crystal  symmetry  case  theory  remark  result
free-standing Hf₀.₅Zr₀.₅O₂ slab (parent phase: tetragonal P42/nmc, orientation: (110), cation layers: 6)  -  indexed on a 3.6 × 3.6 × 5.2 Å cell, Hf and Zr in alternate planes, with 2 HF taken up on each face per 26 Å² cell  r2SCAN+rVV10  not checked against measurements; it may have no barrier to the lower form; only metastable  expansion (+) or contraction (−) of the 1–2 cation layer spacing relative to bulk (numbering starts at the outermost layer, both faces averaged) 0.3 %; expansion (+) or contraction (−) of the 2–3 cation layer spacing relative to bulk (numbering starts at the outermost layer, both faces averaged) -0.2 %; expansion (+) or contraction (−) of the 3–4 cation layer spacing relative to bulk (numbering starts at the outermost layer, both faces averaged) 0.1 %
bare β-Si3N4(10-10)  -  recoil ejection of N from the surface, kick along the outward normal to the N atom, which has 2 N-Si bonds to the surface and is outermost, 1.32 nm² cell at 0 K, one trajectory after a recoil of 10.2 eV  r2SCAN molecular dynamics  -  magnetisation integrated within the N's atomic spheres at t = 60.62 fs 1.87 Bohr magnetons
low quartz (SiO₂)  -  defect pair of C substituting for O and Ge substituting for Si (CO–GeSi), charge -1, spin 1/2, about C1 symmetry, nucleus: C with 1 Si at 1.76 Å and 1 Ge at 1.82 Å, part of the defect and with the most spin  PBEsol on HSE06 geometries  -  isotropic HFCC for ¹³C 51.0 MHz; dipolar part of the ¹³C hyperfine interaction, (A∥ − A_iso)/2 63.5 MHz; integrated spin magnetization in the atom's Voronoi volume 0.792 electrons
a single Mo adatom at a close-packed step of Rh(100)  -  -  transition-state theory on PBEsol  the same calculation in r2SCAN+rVV10 missed its lab check on barriers  rate constant k(25 °C) per path for descent of the step by hopping 4.9e-21 s⁻¹; rate constant k(100 °C) per path for descent of the step by hopping 1.9e-14 s⁻¹; rate constant k(250 °C) per path for descent of the step by hopping 6.1e-07 s⁻¹; rate constant k(400 °C) per path for descent of the step by hopping 0.0090 s⁻¹
SiH₄ on clean Al(111)  -  coverage 0.91 per nm², intact  vdW-DF2  the same calculation in r2SCAN+rVV10 missed its lab check  E_ad (negative values indicate attraction to the surface) -0.19 eV
rutile SnO₂  P4₂/mnm, no. 136  Y substituting for Sn (YSn)  DFT-HSE06  a lower state may be missing; a charge may not be stable; the carriers may be the host's own; a further charge may be stable; not checked against measurements  maximum stable charge state 1 e
Hf₃Te₂  I4/mmm, no. 139  r2SCAN structure  r2SCAN + spin-orbit coupling + Boltzmann transport with a constant mean free path  not checked against measurements; without dispersion, so weakly bound layers or chains may lie too far apart  three-axis-averaged transverse orbital Δρ/ρ(0) at Bℓ = 100 T nm (ℓ the mean free path) 1.0 %; three-axis-averaged transverse orbital Δρ/ρ(0) at Bℓ = 1000 T nm (ℓ the mean free path) 41 %; longitudinal orbital magnetoresistance Δρ/ρ at Bℓ = 100 T nm, averaged over three axes 0.38 %; longitudinal orbital magnetoresistance Δρ/ρ at Bℓ = 1000 T nm, averaged over three axes 15 %
clean Ru(0001)  -  reaction EtOH → OEt* + H* (by O-H scission; EtOH = ethanol), 1.01 nm² cell  r2SCAN+rVV10  not checked against measurements  reaction energy with the products still adsorbed, referenced to the separated reactants -1.74 eV